La3Au2Ag3 in P-62m was studied in HSE06, where its density of states within about 0.4 eV of the Fermi level equals 0.614 states/eV per atom.
Within HSE06, a neutral missing phosphorus atom (v_{P}) (site 1 of 2) in Ga6N3P2As in Pm (24 atoms/cell) is found to have a density of states within about 0.4 eV of the Fermi level of 0.095 states/eV per atom.
Within rMS-RPBEl, a neutral missing niobium atom (v_{Nb}) in ScNb2Si2 in P4/mbm (30 atoms/cell) is found to have a density of states within about 0.4 eV of the Fermi level of 0.586 states/eV per atom.
Within r2SCAN+SOC, platinum substituting for palladium (Pt_{Pd}) in HfPd in Cmcm (1 in every 12 substituted) is found to have a density of states within about 0.4 eV of the Fermi level of 0.576 states/eV per atom.
A neutral missing titanium atom (Va_{Ti}) (site 2 of 2) in ZrTi2VN4 in F222 (32 atoms/cell) was studied in MS-PBEl, where its density of states within about 0.4 eV of the Fermi level equals 0.309 states/eV per atom, its spin polarisation near the Fermi level equals 6.49 %, its net spin moment of the cell equals 0.917 μB and its largest spin moment on one atom equals 1.897 μB.
Ruthenium substituting for rhodium (Ru_{Rh}) in HfRh2Ga in I4/mmm (1 in every 16 substituted) was studied in PBEsol, where its density of states within about 0.4 eV of the Fermi level equals 0.282 states/eV per atom.
Within r²SCAN, Ta4CoP in I422 is found to have a density of states within about 0.4 eV of the Fermi level of 0.564 states/eV per atom.
Within r²SCAN, Pd substituting for Ni in NiSnSb in Pmn21 (1 in 8) is found to have a density of states within about 0.4 eV of the Fermi level of 0.336 states/eV per atom.
A neutral missing nickel atom (v_{Ni}) (5-fold site) in Ca2Ni3AlSi4 in P-4m2 (30 atoms/cell) was studied in HSE06, where its density of states within about 0.4 eV of the Fermi level equals 0.307 states/eV per atom.
A neutral Au vacancy (5-fold site) in Ba2PdAu3Zn4 in P-4m2 (30-atom cell) was studied in BEEF-vdW, where its density of states within about 0.4 eV of the Fermi level equals 0.446 states/eV per atom.
Within r2SCAN+rVV10, a neutral missing cobalt atom (v_{Co}) in Co4SnSb12 in Im-3 (34 atoms/cell) is found to have a density of states within about 0.4 eV of the Fermi level of 0.367 states/eV per atom.
Within HSE06, Rh2Cu5 in C2/c is found to have a density of states within about 0.4 eV of the Fermi level of 0.512 states/eV per atom.